- gas-phase dissociative electron attachment e⁻ + Y(MeCp)3 → Y(MeCp)2⁻ + MeCp: r²SCAN-D4//ωB97X-D3(BJ) (remark: not checked against measurements) thermochemical onset at 0 K 3.34 eV
- hydroxylated α-cristobalite SiO2(101) with 4.9 single silanols per nm², reaction O-Hf(MeCp)2(OMe)* + H2O → O-Hf(MeCp)(OH)(OMe)* + MeCpH (co-reactant's ligand exchange; following O-H* + Hf(MeCp)2Me(OMe) → O-Hf(MeCp)2(OMe)* + CH4; the grafted Hf is bonded to one O of the surface), surface cell area 1.63 nm²: transition-state theory on rev-vdW-DF2//r²SCAN+rVV10 (remark: r2SCAN+rVV10 missed its lab check on barriers; a higher saddle may lie on the way) lg(r/s⁻¹) per free surface site, gas → TS, 1 Torr, 100 °C -2.7, lg(r/s⁻¹) per free surface site, gas → TS, 1 Torr, 200 °C -1.7, lg(r/s⁻¹) per free surface site, gas → TS, 1 Torr, 300 °C -1.0, lg(r/s⁻¹) per free surface site, gas → TS, 1 Torr, 400 °C -0.5, log10 of the surface reaction rate constant in s⁻¹, starting from the adsorbed state, at 100 °C -0.2, log10 of the surface reaction rate constant in s⁻¹, starting from the adsorbed state, at 200 °C 2.6
- low-density a-InGaZnO4 (ρ = 5.24 g/cm³), O atom (neighbours Zn at 2.01 Å (which has 4 O), Zn at 2.01 Å (4 O), In at 2.15 Å (6 O), In at 2.24 Å (6 O); 2.38 Å from the defect) at an O vacancy (charge +2; the missing O was bonded to 2 In and 1 Zn; nearest metals In at 2.0 Å, In at 2.1 Å, Zn at 2.3 Å, Ga at 3.1 Å and Zn at 3.2 Å): HSE06 on r²SCAN geometries (remark: such values missed their lab check; a learned potential made the glass; includes a lasting rearrangement of the glass) ¹⁷O quadrupolar coupling constant C_Q -2.30 MHz, quadrupolar asymmetry parameter η_Q 0.68
- an O vacancy near the interface of amorphous HfO2 on amorphous InGaZnO4, 2.4 Å into the amorphous InGaZnO4 from interface 1: HISS (remark: one site in one model; one charge is only metastable; the glass itself may hold the carrier; includes a wider rearrangement of the stack; a lower structure may be missing; the same calculation in HSE06 missed its lab check) thermodynamic charge-state transition energy (+2/0) measured from the valence band top of amorphous InGaZnO4 3.78 eV
- amorphous GaZnO_x (Ga/Zn = 1/1), O atom (bonded to 2 Ga and 1 Zn; 2.74 Å from the defect) at an O vacancy holding two H (charge +2; as one H on metal and a hydroxyl; the missing O was bonded to 2 Ga and 2 Zn; nearest metals Ga at 1.8 Å, Zn at 2.6 Å, Zn at 2.9 Å, Ga at 3.0 Å and Zn at 3.1 Å): LAK on r²SCAN geometries (remark: such values missed their lab check; a learned potential made the glass) ¹⁷O quadrupolar coupling constant C_Q 5.45 MHz
- a-InGaZnO (In:Ga:Zn = 2:1:1), In atom (bonded to 5 O; 3.20 Å from the defect) at interstitial H (charge -1; as H on metal; nearest metals Zn at 1.6 Å, Ga at 1.8 Å, In at 3.0 Å, In at 3.2 Å and Zn at 3.3 Å): HSE06 on r²SCAN geometries (remark: such values missed their lab check, which had only other elements; a learned potential made the glass; usually not the lowest form at this charge) C_Q (e²qQ/h) of ¹¹⁵In 168 MHz
- aqueous cleavage of the Si-O bond of SiF3-OPO(OH)2 (a cluster model of phosphosilicate glass) by water (helped by H3PO4), associative pathway, 3 additional explicit waters, etchant concentration 1 mol/L: PBE0-D3(BJ)/SMD//B3LYP-D4 (remark: this method missed its lab check) Gibbs energy of activation at 25 °C taken as the largest increase from the reactants or any preceding minimum 21.7 kJ/mol, log10(k_Eyring/s⁻¹) per bond at 25 °C with 1 mol/L etchant 9.0
- bond scission of adsorbed SiF3 that gives SiF2* and F* on molybdenum (321): harmonic transition-state theory on rev-vdW-DF2 (remark: this method missed its lab check on barriers) decadic logarithm of the forward rate coefficient in s⁻¹ at 200 °C 10.9, decadic logarithm of the forward rate coefficient in s⁻¹ at 300 °C 11.3, decadic logarithm of the forward rate coefficient in s⁻¹ at 400 °C 11.6, base-10 logarithm of the per-site reverse rate constant in s⁻¹ at 300 °C and unit coverages 5.1
- fully strained Si0.5Ge0.5(001)-(2×1) on the Si lattice, H-covered, in-plane strain −2.0%, reaction Ge2H6(g) + H* → GeH3* + GeH4(g) (exchange with a surface group; the molecule's Ge atom gives one of its own H atoms to the leaving group, and takes the surface's) at a surface Si atom, surface cell area 2.36 nm²: transition-state theory on ωB97M-V//r²SCAN+rVV10 with a CCSD(T) cluster correction (remark: not checked against measurements; a lower path may exist; one random arrangement of the alloy) log10 of the surface reaction rate constant in s⁻¹, starting from the adsorbed state, at 800 °C 4.4, log10 of the surface reaction rate constant in s⁻¹, starting from the adsorbed state, at 1000 °C 5.8
- Ir(111) surface with a 1/4 ML (2×2) oxygen overlayer in fcc hollow sites, surface Ir atom (bonded to H and 9 Ir; 1.2 Å below the adsorbate-free surface's top heavy atom; one of 2 alike) beside reacted GeH4 (split into GeH2 (on Ir) and 2 × H (on Ir)), surface coverage 0.98 nm⁻²: r²SCAN on r²SCAN+rVV10 geometries (remark: other products may be lower) Bader charge on Ir in the ground state -0.01 e, Q_Bader of Ir (final state, incl. core-hole charge) -0.20 e
- bixbyite In2O3 (space group Ia-3), P on In's site, on the 24d site with 6 O neighbours at a mean 2.19 Å: DD-RSH-CAM + a hydrogenic model with r²SCAN's band mass (remark: the host's gap may be too wide) trap level E_t − E_v (+2/+1) 3.58 eV, trap depth E_c − E_t (+2/+1) 0.10 eV, trap level E_t − E_v (+1/0) 3.65 eV, trap depth E_c − E_t (+1/0) 0.03 eV
- reaction Rh(CH2CHCH2)(CO)2(g) → Rh(s) + 3/2 C2H2(g) + 2 CO(g) + H2(g): CCSD(T) with measured sublimation enthalpies ΔH_rxn(298 K) 3.33 eV
- SiC (space group P63mc), Sc on Si's site at the double Shockley stacking fault (6,2) on (0001), 4H polytype, Zhdanov numbers counted towards the Si face, charge -1: r²SCAN (VASP) Bader charge of Sc at the site nearest the fault plane 1.7 e, d_min(Sc–C) at the site closest to the fault plane 2.102 Å, distance of the Sc atom from its nominal position when occupying the site nearest the fault plane 0.01 Å, Bader charge on Sc in the bulk-like region far from the fault 1.7 e, shortest nearest-neighbour distance d(Sc–C) at a site remote from the fault 2.107 Å, off-center displacement of Sc far from the fault 0.07 Å
- gas-phase dissociation Al(allyl)Me2⁺ → Al(allyl)Me + CH3⁺: ωB97M-V//ωB97X-D3(BJ) (remark: not checked against measurements) E_diss at 0 K 5.48 eV
- attack of HF(aq) that breaks the Si–N bond of SiH(OH)2-NHSiH3 (a cluster representing silicon nitride), associative pathway, 3 additional explicit waters, etchant concentration 1 mol/L: r²SCAN-D4/SMD//B3LYP-D4 (remark: this method missed its lab check; the change with temperature is unreliable; ωB97M-V's Si-N barriers are far below those from measured etch rates) log10(k_Eyring/s⁻¹) per bond at 80 °C with 1 mol/L etchant 4.7
- Nb (space group Im-3m), pure shear stress on the (123) plane in the [-1-11] direction: DFT (r2SCAN) (remark: this method missed its lab check; the structure may change to another form before the highest stress) ideal shear strength (ISS) taken as the first peak in true stress 6.19 GPa, theoretical shear strength normalised by the shear modulus 0.256